Computed values

PBE0 gives Cs2Rb3KTa2O8 (R3) a theoretical direct band gap of 5.68 eV, a ρ of 4.50 g/cm3 and an energy relative to the most stable decomposition products of 22 meV/atom.

r2SCAN predicts that TaS2 (P63mc) has a difference in %R between polarizations (λ = 633 nm) of 9 points.